First-principles data

With DFT-r2SCAN, we obtain for Hf2SnO (Fdd2) a longest Sn–neighbour distance in the first coordination sphere of 3.325 Å. Calculations on Heusler TiCu2Al with DFT-r2SCAN yield an E_f of -0.34 eV atom⁻¹.